Computed values

crystal & space group & functional & remark & ΔE_f [eV atom⁻¹] \\
\hline
cubic CGaY3 & Pm-3m & PET-MAD-S 1.6 (machine-learned potential) & - & -0.6 \\
monoclinic AuLiP2 & Cc & N12 & doubtful: it includes the strain energy of another functional's geometry & -0.3 \\